DFT results

According to vdW-DF3-opt2, LaAu₂In₂ intermetallic (I4/mmm, no. 139) has a DOS within ~0.2 eV of E_F of 0.529 states/eV per atom. At the PBEsol+SOC level, CoNi3Ag2 (P2/m) (on the lattice of CoNi3Cu2) shows a DOS within ~0.2 eV of E_F of 1.024 states/eV per atom, a max. atomic spin moment m_s of 1.542 Bohr magnetons and a maximum absolute local orbital moment of 0.072 Bohr magnetons. According to DFT (r2SCAN), MnPb₂ intermetallic (I4/mcm, no. 140) (under +3% shear between [110] and [001]) has a DOS within ~0.2 eV of E_F of 0.520 states/eV per atom, a max. atomic spin moment m_s of 4.197 Bohr magnetons, a strain energy per atom of 1.268 meV atom⁻¹ and a σ_shear of 0.572 GPa. At the HSE12 level, Ni₇Ge (nickel germanide) (Fm-3m, no. 225) (+3.6% equibiaxial strain in (001)) shows a DOS within ~0.2 eV of E_F of 0.169 states/eV per atom, a degree of spin polarisation around E_F of 5.31 % and a max. atomic spin moment m_s of 1.053 Bohr magnetons. At the DFT (PBEsol) level, CGe₂Si₅ (P3m1, no. 156) (under +0.75% shear between [11-20] and [1-100]) shows a DOS within ~0.2 eV of E_F of 0.095 states/eV per atom, a strain energy per atom of 0.162 meV atom⁻¹ and a σ_shear of 0.397 GPa. According to MN15-L, La₂Sc₃P₄As (Imm2, no. 44) (ε_biax = +2.4% in the (010) plane, all other strains zero) has a DOS within ~0.2 eV of E_F of 0.065 states/eV per atom. At the r²SCAN+SOC level, HfZn (P4/mmm) (on the lattice of TiZn) shows a DOS within ~0.2 eV of E_F of 0.623 states/eV per atom, a mean Fermi speed of 5.196 10⁵ m/s, a directionally averaged bare plasma frequency of 5.967 eV, a ħω_p,ab of 6.387 eV, a Drude plasma frequency for light polarized along c of 5.025 eV and a ρ × λ (directional average) of 8.501 10⁻¹⁶ Ω m². At the PBEsol+SOC level, TiZrCN (R3m) shows a DOS within ~0.2 eV of E_F of 0.312 states/eV per atom and a mean Fermi speed of 6.464 10⁵ m/s. At the PBEsol+SOC level, Nd₂BiO₂ (neodymium bismuth oxide) (I4/mmm, no. 139) shows a DOS within ~0.2 eV of E_F of 2.085 states/eV per atom, a max. atomic spin moment m_s of 2.860 Bohr magnetons and a maximum absolute local orbital moment of 2.158 Bohr magnetons. According to SCAN+rVV10, HfGeN₂O (I4mm, no. 107) (lattice fixed to that of HfZrN₂O) has a DOS within ~0.2 eV of E_F of 0.063 states/eV per atom. At the r²SCAN+D3(BJ)-ATM level, Mo₆RuAg intermetallic (Pm-3, no. 200) shows a DOS within ~0.2 eV of E_F of 1.147 states/eV per atom. According to SCAN, SrHg intermetallic (Pm-3m, no. 221) has a DOS within ~0.2 eV of E_F of 0.626 states/eV per atom and a mean Fermi speed of 6.856 10⁵ m/s. According to hybrid DFT (HSE06), Au₃Hg₂ intermetallic (I4/mmm, no. 139) (remark: doubtful) has a DOS within ~0.2 eV of E_F of 0.253 states/eV per atom. At the DFT (r2SCAN) level, TiW intermetallic (I4/mmm, no. 139) shows a DOS within ~0.2 eV of E_F of 1.353 states/eV per atom. At the rVV10 level, CaHfCu₄Al₂ intermetallic (P-6m2, no. 187) shows a DOS within ~0.2 eV of E_F of 0.480 states/eV per atom. According to rVV10+SOC, Hf2VS3Te3 (P3m1) (on the lattice of Hf2NbS3Te3) has a DOS within ~0.2 eV of E_F of 0.480 states/eV per atom, a max. atomic spin moment m_s of 1.437 Bohr magnetons and a maximum absolute local orbital moment of 0.029 Bohr magnetons.